Computed values

one Si atom on free-standing graphene with a C6-ring vacancy (where it lands) was studied in RPBE-D3(0) on r²SCAN+rVV10 geometries (remark: the spin state depends on the k-mesh), where its net spin moment equals 0.00 μB, its size of the largest atomic moment that opposes the main one (in its PAW sphere) equals 0.52 μB and its size of the largest atomic moment (in its PAW sphere) equals 0.53 μB.

Within ωB97X-D3(BJ), gaseous InMe2(iPr-amd) (name: (N,N'-diisopropylacetamidinato)dimethylindium) is found to have a Hirshfeld charge on the In atom of 0.54 e, a Hirshfeld charge on each methyl ligand of -0.20 e and a Hirshfeld charge on the N,N'-diisopropylacetamidinato ligand of -0.13 e.

Zn on Y's site in cubic Y2O3 (Ia-3) (charge -2, spin 1/2, on the Y site with 6 O at a mean 2.28 Å, about C1 symmetry, nucleus: O with 1 Zn at 2.07 Å and 3 Y at 2.23 to 2.30 Å, 2.07 Å from the atom with the most spin) was studied in r²SCAN on HSE06 geometries (remark: this charge is never the stable one), where its quadrupole coupling eQVzz/h of ¹⁷O equals -3.11 MHz and its net spin on the atom (in its Voronoi cell) equals 0.082 electrons.

Within DD-PBE0 on HSE06 geometries, Sr on Hf's site next to interstitial Cu in monoclinic HfO2 (P21/c) (charge 0, spin 1/2, about C1 symmetry, nucleus: Sr with 7 O at 2.27 to 2.48 Å, part of the defect, 3.04 Å from the atom with the most spin) is found to have a quadrupole coupling eQVzz/h of ⁸⁷Sr of 48.0 MHz and a net spin on the atom (in its Voronoi cell) of -0.001 electrons.

The band of the bend of CH bonded to two C and Pt (mixed with the bend of CH bonded to two C and Ir; the 4th highest in wavenumber of 4 such; one mode per cell) at the reacting site after the step Pt(MeCp)Me3 → Pt(MeCp)Me2* + Me* on bare (111)-oriented Ir (1.0 nm² cell) was studied in r²SCAN+rVV10 (remark: other bonds also changed, which the equation doesn't show; the product may have lower forms), where its share of the named motion in the band equals 44 %.

Within PBE0-D3(BJ) on r²SCAN+rVV10 geometries, the reaction Si-O + NH3 → Si-NH2 + H-O of one molecule with one Si-O bond in amorphous TiSi2O6 (at one 1.64 Å bond picked for a low transition state, with the attacked Si bonded to 4 O, and the leaving O to 1 Si and 1 Ti at an angle of 140° to the bond) (remark: not checked against measurements; a learned potential made the glass; other bonds change too; the search is unsure in glasses with a metal) is found to have an energy of the molecule beside the bond before it reacts (relative to the free gas and the empty glass) of -1.17 eV.

An O atom (neighbours Ga at 1.84 Å (which has 4 O), In at 2.17 Å (6 O), In at 2.19 Å (6 O)) in amorphous phase of In-Ga-Zn-O with 3:1:1 cation stoichiometry (defect-free, quenched sample 8, 1 eV broadening, energy scale calibrated to ZnO's measured peak) was studied in r²SCAN with half a core hole (remark: not checked against measurements; a learned potential made the glass), where its peak cross-section of the O K-edge absorption (1st of 2 peaks) equals 1.15 Mb and its peak cross-section of the O K-edge absorption (2nd of 2 peaks) equals 1.09 Mb.

The ligand transfer F* + Ga(CH3)3 → CH3* + GaF(CH3)2, which hands CH3 to a top Sc atom (originally bonded to 5 F) on fivefold site of ScF₃(100) (1.62 nm² cell) was studied in ωB97M-V//r²SCAN+rVV10 (remark: not checked against measurements), where its adsorption energy before reaction (negative if bound) equals -1.37 eV, its reaction energy (from the separated reactants to the separated products) equals 1.41 eV, its reaction energy (from the separated reactants to the adsorbed products, before desorption) equals -0.45 eV and its desorption energy of the gaseous product equals 1.87 eV.

Within binary-encounter-Bethe (BEB) theory on Hartree-Fock orbitals with an ωB97M-V threshold, gaseous RuF(CO) (name: carbonylfluororuthenium) (remark: not checked against measurements; its ionization threshold is unsure) is found to have an electron-impact ionization rate coefficient (Maxwellian electrons, kT = 2 eV) of 1.7e-16 m³/s and an electron-impact ionization rate coefficient (Maxwellian electrons, kT = 3 eV) of 1.3e-15 m³/s.

a bilayer of GaSe-type Ga2SSe (S-Ga-Ga-Se from the bottom) on H-MoTe2 midway between AbA BccB and AbA CaaC stacking (sites lettered from the bottom, anions in capitals, strained to a common lattice) was studied in HSE06-D3(BJ) on r²SCAN+rVV10 geometries (remark: not checked against measurements), where its electrostatic potential step (vacuum above minus below) equals 248.3 mV.

The reaction N-H* + Si2H6 → N-SiH2(SiH3)* + H2 (first ligand exchange) on (0001) surface of β-Si₃N₄ covered with NH₂ (6.0 nm⁻²) and NH (6.0 nm⁻²) (1.50 nm² cell) was studied in rev-vdW-DF2//r²SCAN+rVV10 (remark: not checked against measurements), where its adsorption energy before reaction (negative if bound) equals -0.29 eV, its reaction energy (from the separated reactants to the separated products) equals -0.65 eV, its reaction energy (from the separated reactants to the adsorbed products, before desorption) equals -0.71 eV and its desorption energy of the gaseous product equals 0.06 eV.

An O atom (bonded to 3 In at 2.04 to 2.07 Å) in amorphous In-Ga oxide (In:Ga = 1:1) (defect-free, quenched sample 5) was studied in LAK on r²SCAN geometries (remark: such values missed their lab check; a learned potential made the glass), where its quadrupole coupling C_Q of ¹⁷O equals 4.10 MHz.

Within RPBE//rev-vdW-DF2, N₂H₄ on C₂H₅-precovered Ru(101̄5) (5.9 C₂H₅/nm²) (1.35 nm² cell) (remark: the same calculation in rev-vdW-DF2 missed its lab check on clean surfaces; the layer has a lower arrangement that the search missed; the search may have missed a lower arrangement of the layer) is found to have an adsorption energy (negative if bound) of 0.16 eV and a change in adsorption energy from the clean surface (positive if weaker) of 1.35 eV.

An In atom (bonded to 6 O; 2.75 Å from the defect) at interstitial H (charge -1; as a hydroxyl; nearest metals Zn at 2.4 Å, In at 2.5 Å, Zn at 2.6 Å, In at 2.8 Å and In at 3.1 Å) in amorphous In-Zn oxide (In:Zn = 2:1) was studied in r2SCAN (remark: not checked against measurements; a learned potential made the glass; metals trap two of the electrons, and in HSE06 such forms are almost never as stable as charge +1; includes a lasting rearrangement of the glass; without the cell's charged background, about 0.2 eV higher per unit of positive charge; with the core hole its sign may differ), where its initial-state In 1s binding-energy shift (relative to its element's mean in the defect-free film) equals -0.16 eV and its initial-state In 1s binding-energy shift (relative to the same atom without the defect) equals -0.20 eV.

Within RPBE, an ordered alloy with Y substituting for 1 of 4 Al atoms in AlN (P6₃mc, #186) (wurtzite structure, neutral Al3YN4 cell of symmetry P3m1, Y fills whole (0001) planes, in shear on (10-10) along [-12-10], other stresses relaxed) (remark: the cell distorts with no load, and only one orientation of that was followed; a plane has slipped, so the cell is no longer wurtzite) is found to have a true shear stress (at 21% shear strain) of 13.2 GPa and a true shear stress (at 24.5% shear strain) of 12.9 GPa.

Ta on Al's site in α-Al2O3 (R-3c) (charge +1, spin 1/2, about C1 symmetry, nucleus: O with 3 Al at 1.85 to 1.99 Å and 1 Ta at 2.01 Å, 2.01 Å from the atom with the most spin) was studied in r²SCAN on HSE06 geometries (remark: in a test radical the isotropic part was over 25% off the all-electron value), where its isotropic ¹⁷O hyperfine coupling a equals -6.05 MHz and its axial ¹⁷O hyperfine coupling b (A∥ = a + 2b) equals -7.46 MHz.

aqueous-phase [Au(C₂H₃O₂)(OH)]− (linear, singlet, ligand bound by 1 carboxyl O; ligand, in any protonation state: acetate) was studied in ωB97M-V/SMD//B3LYP-D4 with no outer waters, where its Wiberg bond order from Au to the ligand's carboxyl O equals 0.33 and its Wiberg bond order from Au to hydroxide equals 0.44.

Within PBEsol, an α-In₂Se₃-type monolayer of Al₂Se₂Te (Se-Al-Te-Al-Se from the bottom) (in a form with sixfold metals and the middle anion centred (AbCaB), on the polar form's lattice) (remark: not checked against measurements; the gap closes away from the polar form, so it's sensitive to the k-mesh) is found to have an energy relative to the polar form of -71.47 meV per 5-atom cell.

Within PBEsol, the band of the O-H stretch of hydrogen-bonded OH bonded to Ga and In (one mode per cell) at the reacting site after the step O-GaMe2* + H2O → O-GaMe(OH)* + CH4 (earlier: GaMe3 binds at O-H and loses Me as CH4) on amorphous InGaZnO₄ surface carrying 6.9 × 10¹⁴ OH/cm² (1.2 nm² cell) (remark: not checked against measurements; one small patch, and a learned potential made the glass; the product may have lower forms; rough, from few k-points) is found to have an infrared intensity (per cell, summed over both in-plane directions) of 1500 km/mol.

Within r²SCAN ΔSCF, a pair made of a Ge vacancy defect and a H interstitial defect in quartz-type GeO₂ (charge -3, atom: O with 1 H at 1.06 Å and 1 Ge at 1.72 Å, 1.1 Å from the defect) (remark: such values missed their lab check; an unsure alignment) is found to have a core-level O 1s binding-energy shift (relative to the perfect crystal) of -2.35 eV and an initial-state part of the O 1s shift (relative to the perfect crystal) of -2.59 eV.

AlSb (space group F-43m) doped with 5.4×10²⁰ cm⁻³ Mg occupying 3.12% of the Al sublattice (periodic array of neutral dopants, at the undoped r2SCAN+rVV10 lattice, no spin-orbit coupling) was studied in TASK on r²SCAN geometries (remark: not checked against measurements), where its Fermi level below the valence band edge (undoped host with as many holes in jellium) equals 0.181 eV.

An H atom (of a hydroxyl; nearest O at 1.011 and 1.61 Å; its O has Zn at 2.03 Å (which has 4 O), In at 2.15 Å (6 O), In at 2.29 Å (6 O)) at interstitial H (charge +1; as a hydroxyl; nearest metals In at 2.6 Å, Zn at 2.7 Å, In at 2.7 Å, Ga at 2.7 Å and In at 3.0 Å) in amorphous phase of In-Ga-Zn-O with 2:1:2 cation stoichiometry was studied in LAK on r²SCAN geometries (remark: such values missed their lab check, which had only other elements; a learned potential made the glass), where its quadrupole coupling C_Q of ²H equals 0.169 MHz and its field-gradient asymmetry η equals 0.04.

An O atom (bonded to 3 Ga; 3.05 Å from the defect) at an O vacancy with one H 4.3 Å away (charge +1; as H on metal; the missing O was bonded to 1 In and 2 Ga; the metals nearest to the vacant site are Ga at 1.9 Å, In at 2.0 Å, Ga at 2.3 Å, In at 2.9 Å and Ga at 3.5 Å) in amorphous In-Ga oxide (In:Ga = 1:2) was studied in HSE06 on r²SCAN geometries (remark: such values missed their lab check; a learned potential made the glass), where its quadrupole coupling C_Q of ¹⁷O equals 6.60 MHz.

Within PBEsol, perovskite BaTiO3 with 4 K for Ba and 4 Ta for Ti in 8 formula units (one quasi-random cell, stress-free, space group Cc) (remark: not checked against measurements) is found to have a computed band gap of 2.00 eV.

The reaction WF6 → WF5* + F* (dissociative adsorption) on clean GaAs(110) (1.35 nm² cell) was studied in r²SCAN+rVV10, where its zero-point correction to the activation barrier (from the adsorbed state) equals -0.01 eV, its zero-point correction to the transition-state energy (relative to the separated reactants) equals 0.01 eV, its zero-point correction to the adsorption energy before reaction equals 0.02 eV and its zero-point correction to the reaction energy (from the separated reactants to the product) equals -0.02 eV.

Within CCSD(T)//ωB97X-D3(BJ), the gas-phase dissociative ionization e⁻ + PCl2(OSiMe3) → PCl2 + OSiMe3⁺ (rearranged) + 2 e⁻ (remark: not checked against measurements) is found to have a thermochemical threshold energy at 0 K of 10.49 eV.

Within HSE06, a pair made of a Zr-on-Si substitution and a Zr-on-Si substitution in alpha-quartz SiO₂ (charge +1, spin 1/2, about C1 symmetry, nucleus: O with 2 Zr at 2.10 to 2.17 Å, with the most spin) is found to have a net p spin on the atom (in its PAW sphere) of 0.698 electrons.

A substitutional O atom in diamond cubic Si (net spin 1 μB at charge +1 and 0 μB at charge 0) was studied in HSE06 (remark: it has rearranged away from the named sites; a lower electronic state was found; from an extrapolated curve; such values missed their lab check), where its relaxation energy (charge +1, from the geometry of charge 0) equals 0.66 eV.

Within DD-RSH-CAM + a hydrogenic model with r²SCAN's band mass, an Ag interstitial defect in sphalerite ZnSe (remark: a lower state may be missing; less sure for a partly filled d or f shell; this method missed its lab check) is found to have a transition level above valence band (+1/0) of 3.06 eV and a transition level below conduction band (+1/0) of 0.02 eV.

Within binary-encounter-Bethe (BEB) theory on G0W0 levels//ωB97X-D3(BJ), gaseous ZrHF2 (name: difluorohydridozirconium) (remark: not checked against measurements) is found to have a total electron-impact ionization cross section at 50 eV of 6.70 Å², a total electron-impact ionization cross section at 70 eV of 7.32 Å², a total electron-impact ionization cross section at 100 eV of 7.41 Å², a total electron-impact ionization cross section at 200 eV of 6.31 Å², a total electron-impact ionization cross section at 500 eV of 3.96 Å² and a total electron-impact ionization cross section at 1000 eV of 2.47 Å².

An ordered monolayer of the amine C18H39N (R-NH2 → RNH2*, R = octadecyl) on uncovered β-Mo₂N (001) surface (5.54 molecules per nm², 1 per cell) was studied in BEEF-vdW on rev-vdW-DF2 geometries (remark: not checked against measurements; r2SCAN+rVV10's magnetism here may be an artefact; the uncoated surface has a lower, rebuilt form), where its reaction energy per molecule (from the uncoated surface and the gas, negative if favourable) equals -1.55 eV.

Within HSE06, a Na-on-Ga substitution in beta-Ga₂O₃ (on the Ga site with 6 O neighbours at a mean 2.00 Å, net spin 0 μB at charge 0 and 1 μB at charge -1) (remark: a lower electronic state was found; such values missed their lab check) is found to have a relaxation energy (charge 0, from the geometry of charge -1) of 2.26 eV.